First-principles data

formula & symmetry & system & functional & remark & result \\
\hline
C & No. 227 & C-vacancy-assisted migration of C-site As, path: the lowest for long-range travel, charge -1 & DFT-r2SCAN & depends on the cell's size; a rival form or path lies close; this method missed its lab check & activation volume for migration (positive when the barrier increases with pressure) 4.9 Å3; strain derivative of the migration barrier for biaxial strain in the (001) plane (tensile positive), minimum over orientations -438 meV/%; strain derivative of the migration barrier for biaxial strain in the (001) plane (tensile positive), maximum over orientations 144 meV/%; smallest signed change in migration barrier per unit tensile strain over all orientations, uniaxial stress along [110] -289 meV/%; (∂E$_{m}$/∂ε)_max over orientations, uniaxial stress along [110], tension positive 337 meV/% \\
monoclinic ZrO2 & P21/c & Be migration by the interstitial mechanism, path: the lowest for long-range travel along one line, charge +2 & DFT-r2SCAN & energies and stresses disagree on it; not checked against measurements & activation volume for migration (positive when the barrier increases with pressure) 4.1 Å3 \\
3C-SiC & F-43m & N migration by the vacancy mechanism, path: the lowest for long-range travel, on Si's site, paired with a vacancy of Si, charge -1 & DFT-HSE06 & a rival form or path lies close; not checked against measurements & activation volume for migration (positive when the barrier increases with pressure) 9.3 Å3; strain derivative of the migration barrier for biaxial strain in the (001) plane (tensile positive), minimum over orientations -244 meV/%; strain derivative of the migration barrier for biaxial strain in the (001) plane (tensile positive), maximum over orientations -82 meV/%; smallest signed change in migration barrier per unit tensile strain over all orientations, uniaxial stress along [110] -252 meV/%; (∂E$_{m}$/∂ε)_max over orientations, uniaxial stress along [110], tension positive 165 meV/% \\
MnP-type NiSi & No. 62 & Ni-vacancy-assisted migration of Ni-site Mo, path: the lowest for long-range travel along one line & DFT-PBEsol & a rival form or path lies close; not checked against measurements & activation volume for migration (positive when the barrier increases with pressure) 9.4 Å3; slope of migration energy vs. tensile biaxial strain in the (001) plane 0 meV/%; dE_m/dε (uniaxial stress ∥ [100], tensile ε > 0) 18 meV/% \\
wurtzite GaN & P63mc & Ni migration by the interstitial mechanism, path: the lowest for long-range travel within one plane, charge +2 & DFT-r2SCAN & a rival form or path lies close; not checked against measurements & activation volume for migration (positive when the barrier increases with pressure) 7.3 Å3 \\
θ-Al2O3 & C2/m & Mg migration by the vacancy mechanism, path: the lowest for long-range travel along one line, on Al's site, paired with a vacancy of Al, charge -4 & DFT-HSE06 & a rival form or path lies close; the pair may not be bound; not checked against measurements & activation volume for migration (positive when the barrier increases with pressure) 9.1 Å3; slope of migration energy vs. tensile biaxial strain in the (001) plane -299 meV/%; dE_m/dε (uniaxial stress ∥ [100], tensile ε > 0) -12 meV/% \\
Nb & No. 229 & interstitial F (F$_{i}$) diffusion, path: the lowest for long-range travel & DFT-r2SCAN & an unconfirmed saddle; the same calculation in PBEsol missed its lab check & activation volume for migration (positive when the barrier increases with pressure) 2.2 Å3; strain derivative of the migration barrier for biaxial strain in the (110) plane (tensile positive), minimum over orientations -24 meV/%; strain derivative of the migration barrier for biaxial strain in the (110) plane (tensile positive), maximum over orientations 15 meV/%; smallest signed change in migration barrier per unit tensile strain over all orientations, uniaxial stress along [100] -21 meV/%; (∂E$_{m}$/∂ε)_max over orientations, uniaxial stress along [100], tension positive 20 meV/% \\
wurtzite AlN & - & Al-vacancy-assisted migration of Al-site Hf, path: the lowest for long-range travel, charge -2 & DFT-PBEsol & a rival form or path lies close; not checked against measurements & activation volume for migration (positive when the barrier increases with pressure) 3.1 Å3; slope of migration energy vs. tensile biaxial strain in the (001) plane 78 meV/%; smallest signed change in migration barrier per unit tensile strain over all orientations, uniaxial stress along [100] 5 meV/%; (∂E$_{m}$/∂ε)_max over orientations, uniaxial stress along [100], tension positive 45 meV/% \\
Si-I & - & interstitial W (W$_{i}$) diffusion, path: the lowest for long-range travel, charge 0 & DFT-PBEsol & a change of spin could lower the barrier; the same calculation in r2SCAN missed its lab check & activation volume for migration (positive when the barrier increases with pressure) 15.9 Å3; strain derivative of the migration barrier for biaxial strain in the (001) plane (tensile positive), minimum over orientations -122 meV/%; strain derivative of the migration barrier for biaxial strain in the (001) plane (tensile positive), maximum over orientations -92 meV/%; smallest signed change in migration barrier per unit tensile strain over all orientations, uniaxial stress along [110] -72 meV/%; (∂E$_{m}$/∂ε)_max over orientations, uniaxial stress along [110], tension positive -14 meV/% \\
HfO2 & Pca21 & B migration by the interstitial mechanism, path: the lowest for long-range travel along one line, charge +3 & DFT-HSE06 & a rival form or path lies close; not checked against measurements & activation volume for migration (positive when the barrier increases with pressure) -0.9 Å3; slope of migration energy vs. tensile biaxial strain in the (001) plane -5 meV/%; dE_m/dε (uniaxial stress ∥ [100], tensile ε > 0) 3 meV/% \\
zincblende GaAs & - & Ga-vacancy-assisted migration of Ga-site Ge, path: the lowest for long-range travel, charge -2 & DFT-HSE06 & the same calculation in r2SCAN missed its lab check & activation volume for migration (positive when the barrier increases with pressure) 0.8 Å3; strain derivative of the migration barrier for biaxial strain in the (001) plane (tensile positive), minimum over orientations -53 meV/%; strain derivative of the migration barrier for biaxial strain in the (001) plane (tensile positive), maximum over orientations 94 meV/%; smallest signed change in migration barrier per unit tensile strain over all orientations, uniaxial stress along [110] -36 meV/%; (∂E$_{m}$/∂ε)_max over orientations, uniaxial stress along [110], tension positive 58 meV/% \\
β-Ga2O3 & C2/m & Sb migration by the interstitial mechanism, path: the lowest for long-range travel along one line, charge +3 & DFT-PBEsol & a rival form or path lies close; not checked against measurements & activation volume for migration (positive when the barrier increases with pressure) 9.0 Å3; slope of migration energy vs. tensile biaxial strain in the (001) plane -260 meV/%; dE_m/dε (uniaxial stress ∥ [100], tensile ε > 0) -129 meV/% \\
Rh & Fm-3m & Al migration by the vacancy mechanism, path: the lowest for long-range travel, on Rh's site, paired with a vacancy of Rh & RPBE & a rival form or path lies close; the same calculation in PBEsol missed its lab check & activation volume for migration (positive when the barrier increases with pressure) 2.3 Å3; strain derivative of the migration barrier for biaxial strain in the (111) plane (tensile positive), minimum over orientations -70 meV/%; strain derivative of the migration barrier for biaxial strain in the (111) plane (tensile positive), maximum over orientations -31 meV/%; smallest signed change in migration barrier per unit tensile strain over all orientations, uniaxial stress along [100] -95 meV/%; (∂E$_{m}$/∂ε)_max over orientations, uniaxial stress along [100], tension positive 27 meV/% \\
wurtzite BeO & P63mc & F migration by the interstitial mechanism, path: the lowest for long-range travel within one plane, charge -1 & DFT-PBEsol & a rival form or path lies close; not checked against measurements & activation volume for migration (positive when the barrier increases with pressure) 1.6 Å3; slope of migration energy vs. tensile biaxial strain in the (001) plane 81 meV/%; smallest signed change in migration barrier per unit tensile strain over all orientations, uniaxial stress along [100] 30 meV/%; (∂E$_{m}$/∂ε)_max over orientations, uniaxial stress along [100], tension positive 30 meV/% \\
zinc-blende GaP & F-43m & Si migration by the interstitial mechanism, path: the lowest for long-range travel, charge +2 & DFT-r2SCAN & a rival form or path lies close; not checked against measurements & activation volume for migration (positive when the barrier increases with pressure) -0.9 Å3; strain derivative of the migration barrier for biaxial strain in the (001) plane (tensile positive), minimum over orientations -12 meV/%; strain derivative of the migration barrier for biaxial strain in the (001) plane (tensile positive), maximum over orientations 41 meV/%; smallest signed change in migration barrier per unit tensile strain over all orientations, uniaxial stress along [110] -91 meV/%; (∂E$_{m}$/∂ε)_max over orientations, uniaxial stress along [110], tension positive 79 meV/% \\
alpha-Ti & - & Ti vacancy hopping, path: a nearest-neighbour hop in the basal plane & DFT-PBEsol & this method missed its lab check & activation volume for migration (positive when the barrier increases with pressure) -1.8 Å3; slope of migration energy vs. tensile biaxial strain in the (001) plane 16 meV/%; smallest signed change in migration barrier per unit tensile strain over all orientations, uniaxial stress along [100] -52 meV/%; (∂E$_{m}$/∂ε)_max over orientations, uniaxial stress along [100], tension positive 77 meV/% \\
face-centered cubic Ir & - & Ir-vacancy-assisted migration of Ir-site Co, path: the lowest for long-range travel & RPBE & the same calculation in PBEsol missed its lab check & activation volume for migration (positive when the barrier increases with pressure) 2.6 Å3; strain derivative of the migration barrier for biaxial strain in the (111) plane (tensile positive), minimum over orientations -119 meV/%; strain derivative of the migration barrier for biaxial strain in the (111) plane (tensile positive), maximum over orientations -59 meV/%; smallest signed change in migration barrier per unit tensile strain over all orientations, uniaxial stress along [100] -128 meV/%; (∂E$_{m}$/∂ε)_max over orientations, uniaxial stress along [100], tension positive 29 meV/% \\
α-quartz GeO$_{2}$ & No. 152 & O-vacancy-assisted migration of O-site N, path: the lowest for long-range travel, charge -1 & DFT-PBEsol & a rival form or path lies close; depends on the cell's size; not checked against measurements & activation volume for migration (positive when the barrier increases with pressure) 13.5 Å3; slope of migration energy vs. tensile biaxial strain in the (001) plane -42 meV/%; smallest signed change in migration barrier per unit tensile strain over all orientations, uniaxial stress along [100] -30 meV/%; (∂E$_{m}$/∂ε)_max over orientations, uniaxial stress along [100], tension positive 3 meV/% \\
MgO & No. 225 & Mg-vacancy-assisted migration of Mg-site In, path: the lowest for long-range travel, charge -1 & DFT-HSE06 & a rival form or path lies close; not checked against measurements & activation volume for migration (positive when the barrier increases with pressure) 2.8 Å3; strain derivative of the migration barrier for biaxial strain in the (001) plane (tensile positive), minimum over orientations -114 meV/%; strain derivative of the migration barrier for biaxial strain in the (001) plane (tensile positive), maximum over orientations -2 meV/%; smallest signed change in migration barrier per unit tensile strain over all orientations, uniaxial stress along [110] -166 meV/%; (∂E$_{m}$/∂ε)_max over orientations, uniaxial stress along [110], tension positive 57 meV/% \\
Ag & No. 225 & Ag-vacancy-assisted migration of Ag-site Co, path: the lowest for long-range travel & DFT-r2SCAN & a rival form or path lies close; the same calculation in PBEsol missed its lab check & activation volume for migration (positive when the barrier increases with pressure) 3.3 Å3; strain derivative of the migration barrier for biaxial strain in the (111) plane (tensile positive), minimum over orientations -31 meV/%; strain derivative of the migration barrier for biaxial strain in the (111) plane (tensile positive), maximum over orientations -15 meV/%; smallest signed change in migration barrier per unit tensile strain over all orientations, uniaxial stress along [100] -47 meV/%; (∂E$_{m}$/∂ε)_max over orientations, uniaxial stress along [100], tension positive 19 meV/% \\
Mo & Im-3m & Zn migration by the vacancy mechanism, path: the lowest for long-range travel, on Mo's site, paired with a vacancy of Mo & RPBE & the same calculation in PBEsol missed its lab check & activation volume for migration (positive when the barrier increases with pressure) 0.5 Å3; strain derivative of the migration barrier for biaxial strain in the (110) plane (tensile positive), minimum over orientations -46 meV/%; strain derivative of the migration barrier for biaxial strain in the (110) plane (tensile positive), maximum over orientations 34 meV/%; smallest signed change in migration barrier per unit tensile strain over all orientations, uniaxial stress along [100] -6 meV/%; (∂E$_{m}$/∂ε)_max over orientations, uniaxial stress along [100], tension positive 0 meV/% \\
α-Fe & - & Fe vacancy hopping, path: a nearest-neighbour hop & RPBE & this method missed its lab check & activation volume for migration (positive when the barrier increases with pressure) 1.3 Å3; strain derivative of the migration barrier for biaxial strain in the (110) plane (tensile positive), minimum over orientations -50 meV/%; strain derivative of the migration barrier for biaxial strain in the (110) plane (tensile positive), maximum over orientations 18 meV/%; dE_m/dε (uniaxial stress ∥ [100], tensile ε > 0) -4 meV/% \\
wurtzite ZnO & P63mc & Co migration by the interstitial mechanism, path: the lowest for long-range travel within one plane, charge +2 & DFT-HSE06 & a rival form or path lies close; a doubtful electronic state; not checked against measurements & activation volume for migration (positive when the barrier increases with pressure) 7.6 Å3 \\
rocksalt TiN & No. 225 & N-vacancy-assisted migration of N-site S, path: the lowest for long-range travel & DFT-r2SCAN & a rival form or path lies close; not checked against measurements & activation volume for migration (positive when the barrier increases with pressure) 2.7 Å3; strain derivative of the migration barrier for biaxial strain in the (001) plane (tensile positive), minimum over orientations -334 meV/%; strain derivative of the migration barrier for biaxial strain in the (001) plane (tensile positive), maximum over orientations 48 meV/%; smallest signed change in migration barrier per unit tensile strain over all orientations, uniaxial stress along [100] -137 meV/%; (∂E$_{m}$/∂ε)_max over orientations, uniaxial stress along [100], tension positive 177 meV/% \\